Simulation summary

When CdZn5Se2Te4 in P3m1 (on the lattice of MgZn5Se2Te4) is calculated with r2SCAN meta-GGA, the calculated E<sub>g</sub>^dir is 0.794 eV.
We ran HSE06 hybrid DFT on HfPtS<sub>3</sub>Te in P3m1 (lattice fixed to that of TiPtS<sub>3</sub>Te) and found that its calculated E<sub>g</sub>^dir is 1.500 eV.
When Pb3Hg4STe6 in R3m is calculated with HSE06 hybrid DFT, the calculated E<sub>g</sub>^dir is 0.703 eV.
When Ti<sub>2</sub>Br<sub>3</sub>ClI<sub>2</sub> in Pm is calculated with DFT-LDA (remark: doubtful: the gap is so narrow that the bands may be crossed or inverted), the calculated E<sub>g</sub>^dir is 0.119 eV.
We ran rSCAN on Ag<sub>2</sub>CdSiSe<sub>2</sub>Te<sub>2</sub> in C2 and found that its calculated E<sub>g</sub>^dir is 0.749 eV.
We ran PBEsol0 on Al<sub>3</sub>GaNPAs<sub>2</sub> in Cm and found that its calculated E<sub>g</sub>^dir is 1.906 eV and its median ħω of optical transitions is 6.090 eV.
We ran r2SCAN meta-GGA on In<sub>2</sub>GaAlO<sub>6</sub> in Cm (+1% biaxial strain parallel to (010)) and found that its calculated E<sub>g</sub>^dir is 2.482 eV.
We ran TASK on Pb2BeSTe2 in I4/mmm and found that its calculated E<sub>g</sub>^dir is 2.276 eV.
When CBr<sub>2</sub>Se<sub>4</sub> in Pna2<sub>1</sub> (at 1 gigapascals) is calculated with TASK, the calculated E<sub>g</sub>^dir is 2.089 eV.
We ran HSE06 hybrid DFT on Ag<sub>2</sub>ZnSiSSe<sub>3</sub> in Cm (under biaxial strain of +2.4% in the (001) plane, other dimensions fixed) and found that its calculated E<sub>g</sub>^dir is 1.790 eV.
When LuSF in P4/nmm is calculated with r2SCAN meta-GGA, the calculated E<sub>g</sub>^dir is 1.805 eV.
When InGa2AlAs4 in I-4 (on the lattice of InGa2AlP4) is calculated with HSE06 hybrid DFT, the calculated E<sub>g</sub>^dir is 2.005 eV.